DFT results

We ran r2SCAN+rVV10 on a ZrSSe/WS2 van der Waals heterostructure and found that its E_bind is 15.74 meV Å⁻², its interlayer separation is 3.363 angstrom and its interface dipole is 0.068 eV. We ran r²SCAN on LaIr5 in contact with O-terminated diamond(001) and found that its interface energy E_int is -1.69 J m⁻². When a MoSeS/WTeS van der Waals heterostructure is calculated with r2SCAN+rVV10 with HSE06 band edges (remark: this method failed a lab check: barrier for holes), the VBO (WTeS − MoSeS) is 0.253 eV. We ran r2SCAN+rVV10 on PbZrO3(100) (Pbam) on top of SiO2(100) (P41212) and found that its minimum interfacial distance is 1.59 angstrom. We ran HSE06 + SOC on the Ge0.3125Si0.6875–Ge heterointerface, coherently strained to (001)-oriented Ge and found that its CBO (Ge − Ge0.3125Si0.6875) is 0.518 eV, its VBO (Ge0.3125Si0.6875 − Ge) is -0.371 eV, its calculated energy gap of Ge0.3125Si0.6875 is 0.568 eV and its calculated energy gap of Ge is 0.716 eV. We ran r2SCAN+rVV10 on In(101) on Y2SiO5(001) (X2 oxyorthosilicate structure) and found that its interface spacing is 2.35 angstrom. We ran r2SCAN+rVV10 with HSE06 band edges on Ba2OTe(001) (P4/nmm) with a SiC(100) (F-43m) overlayer and found that its VBO (SiC − Ba2OTe) is 0.40 eV and its CBO (SiC − Ba2OTe) is 0.21 eV. We ran r2SCAN+rVV10 with HSE06 band edges on MnF2(100) (P42/mnm) covered by Co(100) (Fm-3m) (remark: this method failed a lab check: a barrier's change between two metals on one substrate) and found that its Schottky barrier height for electrons is 2.72 eV and its Schottky barrier height for holes is 2.10 eV. When TeO2(101) (P41212) on top of ZrN(100) (Fm-3m) is calculated with r2SCAN+rVV10 (remark: this method missed its lab check), the out-of-plane optical permittivity ε∞,⊥ of the film is 5.25. We ran r2SCAN+rVV10 with HSE06 band edges on InGaSb2(100) (P-4m2) [zincblende (110)] with a SiO2(001) (I-42d) overlayer and found that its VBO (SiO2 − InGaSb2) is -4.51 eV and its CBO (SiO2 − InGaSb2) is 3.20 eV. When Cc Cu2SnS3(010) on Fm-3m PbSe(110) is calculated with r2SCAN+rVV10 with HSE06 band edges, the VBO (Cu2SnS3 − PbSe) is -0.43 eV. We ran r2SCAN+rVV10 with HSE06 band edges on Ag(111) on CaWO4(112) (scheelite structure) and found that its Schottky barrier height for electrons is 1.37 eV.